[r2SCAN+rVV10] near-interface Si dangling bond with three O back-bonds at SiO2/Si-strained Si0.75Ge0.25(001), 3.6 Å into the amorphous SiO2 from interface 2, total charge 0, reaction: Si-H + HCl → Si-Cl + H2 (remark: one path at one site in one model; not checked against measurements): initial-state energy relative to the isolated neutral passivated site and gas-phase HCl = -0.33 eV, transition-state energy relative to the isolated neutral passivated site and gas-phase HCl = 1.23 eV, energy of the reaction end point, taking the isolated charge-neutral passivated site plus HCl(g) as zero = -0.85 eV, reaction energy for infinitely separated reactants and products = -1.04 eV
[G₀W₀@r2SCAN + r2SCAN relaxation energies] ferroelectric LiNbO3 (space group R3c), Ru-on-Nb substitution (remark: less sure for a partly filled d or f shell; a charge may not be stable; the host's gap is unsure; not converged with the cell's size; not checked against measurements): (3+/2+) CTL above the VBM = 1.10 eV
[DD-PBE0 on HSE06 geometries] diamond cubic Si, In at a substitutional site complexed with a Fe interstitial defect, charge 0, spin 3/2, about C2v symmetry, nucleus: Si with 4 Si at 2.35 to 2.36 Å, 5.95 Å from the atom with the most spin, mean of 2 alike: spin density integrated over the atom's Voronoi cell = 0.016 electrons
[GGA-PBEsol] polar orthorhombic (Pca21) HfO2 with Ce on 6.25% of the cation sites, (001) film at -3% biaxial strain, one quasi-random Hf30Ce2O64 cell, single domain, axis 1 the long one and 3 along the polarization as counted from fluorite (remark: not checked against measurements): stiffness matrix element C11 = 465 GPa, stiffness matrix element C22 = 398 GPa, stiffness matrix element C33 = 431 GPa, stiffness matrix element C23 = 165 GPa, stiffness matrix element C13 = 157 GPa, stiffness matrix element C12 = 217 GPa
[LAK on r2SCAN geometries] amorphous In-Ga-Zn oxide (In:Ga:Zn = 4:2:3), In atom (neighbours O at 2.06, 2.06, 2.07 and 2.07 Å; nearest metal Ga at 3.18 Å; 4.78 Å from the defect) at an O vacancy (charge +1; the missing O was bonded to 1 In, 1 Ga and 1 Zn; nearest metals Ga at 1.9 Å, Zn at 2.3 Å, In at 2.6 Å, Zn at 3.0 Å and In at 3.5 Å) (remark: not checked against measurements; a learned potential made the glass; it may ionize in a larger cell; the isotropic part lacks core polarization; this form is never the stable one in HSE06): Fermi contact term for ¹¹⁵In = 121 MHz, principal hyperfine parameter A_ii of ¹¹⁵In (smallest in magnitude) = 120 MHz, ¹¹⁵In hyperfine interaction along the principal axis of second-strongest coupling = 120 MHz, ¹¹⁵In HFCC (largest-magnitude principal component) = 124 MHz
[rev-vdW-DF2] W(NtBu)2(NMe2)2 adsorbed on bare TiN(100), undissociated, 0.56 molecules/nm²: minimum N-Ti distance between adsorbate N and surface Ti = 2.18 Å
[r2SCAN+rVV10] SrTiO3 (perovskite, 4 f.u. cell, 1 Zr in place of Ti), film orientation: (001), biaxial strain: -3%, SG: P4, axes: pseudocubic, a ≤ b (remark: not checked against measurements; for one orientation of the dopants; the cell is polar, so this may be a frozen ferroelectric's response; omits the quantum motion that keeps real SrTiO3 non-polar; includes local shifts around the defects): ionic contribution to the polarization based on formal charges = 14.0 μC cm⁻²
[r2SCAN on r2SCAN+rVV10 geometries] bare NiSi (010) substrate (Pnma axes, b < a, c), intact adsorbed AlMe2Cl, coverage 0.89 × 10¹⁴ cm⁻² (remark: the thin slab distorts; the surface is metastable, as it has a lower form; at best metastable, as a reacted form is lower): Φ (with adsorbate) = 4.43 eV
[r2SCAN ΔSCF on r2SCAN+rVV10 geometries] clean Co(0001), C atom (in C6H15NSi; bonded to H, N and 2 C; one of 2 alike) of reacted SiH3(NiPr2) (split into C6H15NSi (on Co) and 2 × H (on Co)), coverage 1.19 × 10¹⁴ cm⁻² (remark: not checked against measurements; other products may be lower; the hole is probably overscreened in this small cell): core-level C 1s binding-energy shift (relative to C bonded to H, N and 2 C in gaseous SiH3(NiPr2), after adding the adsorbate-free surface's work function) = -0.40 eV, final-state (screening) part of the C 1s shift (relative to C bonded to H, N and 2 C in gaseous SiH3(NiPr2), after adding the adsorbate-free surface's work function) = -1.63 eV
[r²SCAN] P at the Σ9 (221)[1-10] symmetric tilt grain boundary in fcc Rh, interstitial, 1.15 solute atoms per nm²: minimum P-Rh distance = 2.20 Å, Bader charge of the P solute = 0.18 e, expansion normal to the boundary relative to the clean boundary = 0.12 Å
[HSE] 4H-SiC (space group P63mc), interstitial O, in its lowest form at each charge (remark: not checked against measurements): ΔE_form at ε_vol = -1.5% (hydrostatic), q = -2, E_F at VBM = 222 meV, ΔE_form at ε_vol = +1.5% (hydrostatic), q = -2, E_F at VBM = -217 meV, formation enthalpy change of the defect in charge state -2 with -2% equibiaxial strain in the (001) plane, Fermi energy at the valence-band edge = 324 meV, formation enthalpy change of the defect in charge state -2 with +2% equibiaxial strain in the (001) plane, Fermi energy at the valence-band edge = -675 meV, change in defect formation energy at -1% strain under uniaxial stress along [100] for charge state -2, most favorable orientation, Fermi level at the VBM = -40 meV, change in defect formation energy at +1% strain under uniaxial stress along [100] for charge state -2, most favorable orientation, Fermi level at the VBM = -170 meV
[optB88-vdW//r2SCAN+rVV10] hydroxylated monoclinic ZrO2 (-111) surface with a bridging OH density of 4.5 nm⁻², reaction [C4H9S]* + MoCl5 → Cl* + [C4H9S]MoCl4 at a full inhibitor layer of butanethiol (bound by BuSH + OH* → C4H9S* + H2O; 3.0 per nm²), less one molecule per cell,, 1.33 nm² surface unit cell (remark: not checked against measurements): energy of the separated products relative to the separated reactants = -0.17 eV
[r²SCAN] a-InGaZnO (In:Ga:Zn = 5:1:3), O atom (bonded to 4 In; 2.81 Å from the defect) at interstitial H (charge -1; as H on metal; nearest metals In at 2.0 Å, In at 2.1 Å, In at 2.3 Å, Zn at 2.8 Å and Ga at 3.4 Å) (remark: not checked against measurements; a learned potential made the glass; usually not the lowest form at this charge; without the cell's charged background, about 0.2 eV higher per unit of positive charge; with the core hole its sign may differ): initial-state chemical shift of the O 1s binding energy from its mean in the defect-free film = 0.45 eV, initial-state ΔBE(O 1s) vs. the same atom without the defect = 0.25 eV
[ωB97M-V//r2SCAN+rVV10] SiHMe3 adsorbed on bare monoclinic HfO2(-111), undissociated, 0.76 molecules/nm² (remark: not checked against measurements): adsorption energy E_ads (negative = exothermic) = -0.96 eV
[LAK on r2SCAN geometries] heavily boron-doped germanium (Fd-3m, 3.12% of sites substituted, 1.4×10²¹ cm⁻³), neutral dopants arranged periodically, fixed undoped r2SCAN cell, without spin-orbit interaction, E_c evaluated at L (remark: the same calculation in HSE06 missed its lab check): calculated ΔE_g on doping (host-like band edges) = -0.068 eV
[r2SCAN with a full core hole] amorphous InGaZnO4 (cooled at 3 K/ps), O atom (neighbours Ga at 1.78 Å (which has 4 O), Zn at 2.02 Å (4 O), In at 2.18 Å (5 O); 2.22 Å from the defect) at an O vacancy (charge +2; the missing O was bonded to 2 In and 1 Ga; nearest metals In at 2.5 Å, In at 2.6 Å, Ga at 2.6 Å, Ga at 3.2 Å and Zn at 3.2 Å), 1 eV broadening, energy scale calibrated to ZnO's measured peak (remark: such values missed their lab check; a learned potential made the glass): O K-edge absorption onset at a cross section of 0.25 Mb = 531.55 eV, E_centroid (O K-edge XAS, 528–548 eV) = 538.45 eV, position of the 1st of 4 absorption peaks at the O K edge = 534.2 eV, O K-edge XAS peak position (peak 2 of 4) = 536.7 eV, O K-edge XAS peak energy E_peak (3rd of 4) = 538.4 eV, oxygen K-edge absorption peak energy (4th of 4 peaks) = 543.7 eV
[r2SCAN+rVV10] wurtzite Al0.75Sc0.25N:Hf with 6.25% cation-site substitution and 2.08% of cation sites vacant for charge compensation, (0001)-oriented film at -3% biaxial strain, single Al32Sc12Hf3N48 special quasirandom structure: effective coordination number of nitrogen = 3.7, mean bond length around N = 1.918 Å
[optB88-vdW//rev-vdW-DF2] reaction AlH(Cp)* → AlH* + (Cp)* on Al-terminated θ-CuAl2(001) (remark: this method puts whole depositions too far uphill): surface reaction energy ΔE, each adsorbate in its own cell = -0.14 eV
[ωB97X-D3(BJ)] gaseous Co(CO)3(NO)⁺, doublet, cation of: tricarbonyl(nitrosyl)cobalt: max. bond angle C-Co-N = 126 degrees
[HSE] AlSb (space group F-43m), interstitial Ta (remark: a lower state may be missing; this method missed its lab check on levels): E_ZPL (hole capture, initial charge 0) = 1.04 eV, structural relaxation energy after a defect of charge 0 captures a hole = 0.14 eV, mean phonon energy ħω for hole capture at q = 0 = 32 meV, Huang–Rhys factor S (lower bound, hole capture, q = 0) = 4.3, classical hole capture barrier from the configuration coordinate diagram (initial charge 0) = 1.48 eV, PL band maximum ħω_max for radiative capture of a VBM hole in charge state 0 = 0.90 eV
[RPBE ΔSCF on r2SCAN+rVV10 geometries] Ru(0001) with one hcp-bound O atom per four top-layer Ru atoms (2×2 periodicity), Ru atom (bonded to 4 O) of intact adsorbed RuO4, coverage 0.99 × 10¹⁴ cm⁻² (remark: its lab check passed, but had no case like this; partly dissociated, with a bond stretched by over 18%; at best metastable, as a reacted form is lower; less sure for a transition metal in a compound): binding energy E_b of the ruthenium 3d5/2 level with respect to the Fermi energy after calibration to one experimental line = 281.18 eV, Ru 3d5/2 chemical shift referenced to the substrate's own Ru 3d5/2 line = 1.19 eV
[harmonic transition-state theory on rev-vdW-DF2] SiI* → I* + Si* on the Si-terminated C54-TiSi2(111) surface (remark: this method missed its lab check on barriers; the surface itself rearranges; the saddle is mainly another motion than the bond's breaking): base-10 logarithm of the per-site reverse rate constant in s⁻¹ at 300 °C and unit coverages = 7.4
[RPBE//rev-vdW-DF2] dissociation of adsorbed (CH3)3CNH2 into adsorbed CH3C(CH2)(CH3)NH2 and H on Ir(111): transition-state energy relative to the adsorbed reactant = 0.90 eV, apparent activation energy relative to the gas-phase reactant = 0.47 eV
[r²SCAN] a-InGaZnO (In:Ga:Zn = 2:1:2), O atom (bonded to 2 In and 2 Zn; 3.81 Å from the defect) at interstitial H (charge -1; as a hydroxyl; nearest metals Ga at 2.3 Å, In at 2.4 Å, Zn at 2.7 Å, In at 2.7 Å and Zn at 2.8 Å) (remark: not checked against measurements; a learned potential made the glass; it may ionize in a larger cell; metals trap two of the electrons, and in HSE06 such forms are almost never as stable as charge +1; without the cell's charged background, about 0.2 eV higher per unit of positive charge; with the core hole its sign may differ): initial-state chemical shift of the O 1s binding energy from its mean in the defect-free film = -0.05 eV, initial-state ΔBE(O 1s) vs. the same atom without the defect = 0.22 eV
[scalar-relativistic LDA] titanium–cadmium neutral-atom pair in isolation, lowest-energy electronic solution found, head-on encounter, energy as E_CM (remark: not checked against measurements): minimum internuclear distance at a collision energy of 1000 eV = 0.601 Å, minimum internuclear distance at a collision energy of 3000 eV = 0.4146 Å
[collision theory for hard spheres 5 Å across] homogeneous gas reaction in which IrH(CO)3 oxidatively adds SiH2Cl2 to afford IrH2(SiHCl2)(CO)3 (remark: not checked against measurements; no saddle was found, and the real rate may be far lower; may be far slower at low pressure): decadic logarithm of an upper limit on the reaction rate constant in cm³ per molecule per second at 100 °C in the high-pressure limit = -9.6, decadic logarithm of an upper limit on the reaction rate constant in cm³ per molecule per second at 200 °C in the high-pressure limit = -9.5, decadic logarithm of an upper limit on the reaction rate constant in cm³ per molecule per second at 300 °C in the high-pressure limit = -9.5, decadic logarithm of an upper limit on the reaction rate constant in cm³ per molecule per second at 400 °C in the high-pressure limit = -9.5
[r2SCAN-D4//ωB97X-D3(BJ)] exit-channel complex of the gas-phase RuCl2(CO)3 + Si2H6 → Ru(SiH3)Cl(CO)3 + SiH3Cl silylation, singlet state (remark: not checked against measurements): relative enthalpy ΔH at 298 K (isolated reactants taken as zero) = -139.2 kJ mol⁻¹
[HSE] wurtzite GaN (space group P63mc), Ga on N's site, charge +1, spin 3/2, about C3v symmetry, nucleus: Ga with 4 Ga at 2.33 to 2.34 Å, part of the defect and with the most spin (remark: the isotropic part lacks core polarization): ⁶⁹Ga principal hyperfine coupling constant (smallest in magnitude) = -126 MHz, ⁶⁹Ga A-tensor eigenvalue of intermediate magnitude = -127 MHz, largest-magnitude principal value of the ⁶⁹Ga hyperfine tensor = -127 MHz
[r²SCAN] one F atom replacing one O atom in amorphous In-Ga-Zn oxide (In:Ga:Zn atomic ratio 3:2:1) (remark: a learned potential made the glass; not checked against measurements): standard deviation over sites of the reaction energy for filling the O vacancy from ½F2 (charge 0 when empty, +1 when filled, Fermi level at the CBM) = 0.31 eV, standard deviation over sites of the reaction energy for filling the O vacancy from ½F2 (charge +2 when empty, +1 when filled, Fermi level at the CBM) = 0.34 eV
[a collision-limit estimate on PBE0-D3(BJ)] gas-phase reaction Ba(tfac)2 → Ba(tfac) + tfac, tfac: trifluoroacetylacetonato (remark: not checked against measurements): log10 k_∞ (s⁻¹), upper bound, 200 °C = -32.5, log10 k_∞ (s⁻¹), upper bound, 300 °C = -23.2, log10 k_∞ (s⁻¹), upper bound, 400 °C = -16.7
[r²SCAN] Sc-doped wurtzite AlN with Sc on 33.3% of cation sites, filling adjacent (0001) planes one after another, no external stress, supercell composition Al32Sc16N48: a lattice parameter = 3.235 Å, c = 5.149 Å
[r2SCAN+rVV10] wurtzite GaN alloyed with Ca and Ge at 16.7% and 16.7% of the cation sites, respectively, unstressed, disorder represented by a single Ga32Ca8Ge8N48 quasirandom cell: average Born dynamical charge of N transverse to the c axis = -2.68 e, average cc component of the Born effective charge tensor of N = -2.76 e